Calculated properties

LuY3Ba4O10 (#8) was studied in DFT-r2SCAN, where its low-frequency dielectric constant equals 17.0. Within DFT-r2SCAN, Ta2BaAs2O11 (#166) (+2.4% isotropic strain within the (11-20) plane) is found to have a min. optical phonon freq. at Γ (imag. as negative) of -75.78 cm-1, a mean electronic dielectric constant ε∞ of 3.544 and a zero-frequency electronic refractive index (directional average) of 1.883. Within rMGGAC, ZnSr3O4 (#65) is found to have a hole eff. mass (directional harmonic avg.) of 0.971 m_0. V2Ta3 (R-3m) was studied in DFT-PBEsol, where its elastic constant C33 equals 274.2 GPa, its elastic constant C44 equals 63.68 GPa, its polarization-averaged intraband plasma energy equals 6.190 eV, its Drude ħω_p (ab-plane component) equals 6.052 eV, its intraband plasma frequency ωp (E ∥ c) equals 6.457 eV and its mean ρ0 × λ over crystal directions equals 5.698 10⁻¹⁶ Ω m².